First-principles data

r²SCAN gives a dilute Ag solute in Co8Ga in I4/mmm a dissolution energy of silver of 1.33 eV, a silver solution energy E_sol at saturation of 1.33 eV and an Ag solute misfit volume ΔV of 3.6 Å³.
r²SCAN predicts that a dilute Ag solute in Ti2TaC2 in C2/c has a dissolution energy of silver of 3.64 eV, a silver solution energy E_sol at saturation of 3.64 eV and an Ag solute misfit volume ΔV of 0.5 Å³.